First-principles data

## zinc-blende GaP in #216, germanium-for-phosphorus substitution (GeP), q = -1
DFT-r2SCAN results
remark: such values missed their lab check, which had only other elements; one k-point can split like atoms by about 0.3 eV
mean initial-state Ga 2p binding energy shift of 4 atoms at 2.4 Å from the defect centre, relative to the pristine crystal: -0.76 eV
mean initial-state P 2p binding energy shift of 12 atoms at 3.9 Å from the defect centre, relative to the pristine crystal: -0.33 eV